Simulation summary

ordered CdS0.5Se0.5 [P-4m2]
functional: PET-MAD-S 1.6 (machine-learned potential)
isotropic average of the lattice thermal conductivity tensor at 300 K: 9.339 W m⁻¹ K⁻¹
lattice thermal conductivity κ⊥ (normal to c) at 300 K: 9.291 W m⁻¹ K⁻¹
c-axis κ_lat at 300 K: 9.437 W m⁻¹ K⁻¹
κl,avg (300 K, no isotope scattering): 9.651 W m⁻¹ K⁻¹

purple plague (AuAl2) [Fm-3m]
functional: DFT (PBEsol)
ρ: 7.720 g cm⁻³
mean nearest-neighbour (NN) spacing: 2.598 Å
a: 5.999 Å
average distance from the Al site to its 4 nearest neighbors: 2.598 Å
experiment: density 7.5 g/cm³ (C1), a = 6 Å (face-centred cubic)